Calculated properties

Mo at the W position (site 1 of 3) in TaW<sub>3</sub>S<sub>5</sub>Se<sub>3</sub> [No. 156] (1/9 substitution) was studied in rVV10, where its density of states within about 0.4 eV of the Fermi energy equals 0.203 states/eV per atom. Hg at the Cu position (next to 4 As and 6 Cu) in CaCu<sub>4</sub>As<sub>2</sub> [No. 166] (1/16 substitution) was studied in HSE (remark: doubtful), where its energy of substitution equals 1.3 eV. Within HSE06+D3(BJ), Hf at the Ti position in Ti<sub>2</sub>PS<sub>2</sub> [No. 166] (1/14 substitution) is found to have a density of states within about 0.4 eV of the Fermi energy of 0.321 states/eV per atom. Within r2SCAN+SOC, the (110) surface of MgTaPt2 [P4/mmm] (10.1 Å film) is found to have a work function of 4.5 eV. the Ir<sub>4</sub>RhAl<sub>5</sub> (110) surface [No. 123] (d<sub>slab</sub> = 6.3 Å) was studied in rMS-RPBEl (remark: doubtful: it includes the strain energy of another functional's geometry), where its surface energy σ equals 2.2 J m-2. the Y<sub>2</sub>SnTe<sub>4</sub> (001) surface [No. 12] (d<sub>slab</sub> = 13.5 Å) was studied in GGA-PBEsol, where its ionization potential equals 4.9 eV. Within HSEsol, the Zr<sub>2</sub>TiNi (110) surface [No. 99] (d<sub>slab</sub> = 8.7 Å) is found to have a work function of 3.6 eV. Within r²SCAN, Ga at the Si position in Al<sub>2</sub>SiO<sub>5</sub> [No. 58] (1/4 substitution) is found to have an energy of substitution of 5.7 eV. Within LDA, the AgIn<sub>5</sub>Sb (100) surface [No. 107] (d<sub>slab</sub> = 6.6 Å) (remark: doubtful: the cells may differ in a second way, such as a distortion that only some of them made, so their differences needn't come from the stated change) is found to have a density of states within about 0.2 eV of the Fermi energy of 0.332 states/eV per atom. CdZn5Se4Te2 [P31m] was studied in SevenNet-l3i5 (machine-learned potential), where its shear modulus (VRH average) equals 18.25 GPa, its polycrystalline Young's modulus (Hill) equals 48.79 GPa, its c<sub>11</sub> equals 74.19 GPa, its c<sub>12</sub> equals 40.55 GPa, its c<sub>13</sub> equals 31.32 GPa and its c<sub>33</sub> equals 94.26 GPa. Within HLE16, the ordered InP<sub>0.8</sub>As<sub>0.2</sub> (100) surface [No. 82] (d<sub>slab</sub> = 9.3 Å) is found to have an electron affinity χ of 4.0 eV. The neutral Ga vacancy (site 1 of 3) in Ca<sub>2</sub>Au<sub>3</sub>Ga<sub>4</sub>Al [No. 115] (30-atom supercell) was studied in r2SCAN+rVV10, where its density of states within about 0.4 eV of the Fermi energy equals 0.397 states/eV per atom. Within HSE, N at the S position in YAsS [No. 62] (1/16 substitution) is found to have a calculated E<sub>gap</sub> (HOMO-LUMO) of 0.000 eV. Nb at the Ta position in TaIrCo [No. 194] (25% Nb substitution) was studied in r2SCAN+rVV10, where its density of states within about 0.4 eV of the Fermi energy equals 0.652 states/eV per atom. ordered Cs<sub>0.5</sub>K<sub>0.5</sub>O [No. 15] was studied in DSH, where its calculated widest DOS gap near the Fermi level E<sub>F</sub> equals 5.824 eV and its calculated E<sub>gap</sub> (HOMO-LUMO) equals 5.824 eV. Within r²SCAN, the LaZrNbN<sub>3</sub> (010) surface [No. 11] (d<sub>slab</sub> = 9.9 Å) is found to have a surface energy σ of 1.9 J m-2.